monoclinic NaLiInF₅ (sodium lithium indium fluoride) (No. 15) by r2SCAN meta-GGA => mean Na Bader volume 9.4 Å^3, mean Li Bader volume 2.9 Å^3, mean In Bader volume 11.1 Å^3, mean F Bader volume 17.0 Å^3
orthorhombic intermetallic La₂CoIr (No. 38) by r2SCAN meta-GGA => mean La Bader volume 23.7 Å^3, mean Co Bader volume 21.2 Å^3, mean Ir Bader volume 28.4 Å^3
tetragonal intermetallic Nb₅Pd₄Au (No. 123) by r2SCAN meta-GGA => mean Nb Bader volume 14.5 Å^3, mean Pd Bader volume 17.8 Å^3, mean Au Bader volume 19.7 Å^3
CaRuF5 (P21/c) by r2SCAN meta-GGA => mean Ca Bader volume 11.8 Å^3, mean Ru Bader volume 12.7 Å^3, mean F Bader volume 15.3 Å^3
triclinic SrSb₆S₈I₄ (No. 2) by r2SCAN+rVV10 => mean Sr Bader volume 20.0 Å^3, mean Sb Bader volume 23.5 Å^3, mean S Bader volume 28.6 Å^3, mean I Bader volume 46.6 Å^3
monoclinic intermetallic Cu₃Ag₇ (No. 8) by r2SCAN meta-GGA => mean Cu Bader volume 12.4 Å^3, mean Ag Bader volume 16.9 Å^3
rhombohedral Ba₃Mn₂O₈ (barium manganese oxide) (No. 166) by r2SCAN+U => mean Ba Bader volume 22.8 Å^3, mean Mn Bader volume 7.6 Å^3, mean O Bader volume 14.8 Å^3
tetragonal intermetallic Ce₄FeBi₂ (No. 139) by r2SCAN+rVV10 => mean Ce Bader volume 24.0 Å^3, mean Fe Bader volume 17.7 Å^3, mean Bi Bader volume 45.0 Å^3